crystal; case; functional; remark; result
amorphous HfO2 with 6.7 OH per nm²; reaction CoCp(CO)2 → Co(CO)2* + C5H5* (CoCp(CO)2 = dicarbonyl(cyclopentadienyl)cobalt), 1.19 nm² cell; r2SCAN+rVV10; one patch of a glass that a learned potential made; "length of the new Co-O bond in the product 1.89 Å; length of the new C-Hf bond in the product 2.64 Å"
methylated a-SiO₂ representing SiOCH, with surface densities of 2.8 nm⁻² for Si-CH₃ and 1.4 nm⁻² for OH; reaction O-H* + Co(iPr-amd)2 → O-Co(iPr-amd)* + HiPr-amd (Co(iPr-amd)2 = bis(N,N'-diisopropylacetamidinato)cobalt), 1.45 nm² cell; r2SCAN+rVV10; "one patch of a glass that a learned potential made; the slab may have a lower form"; length of the new Co-O bond in the product 1.80 Å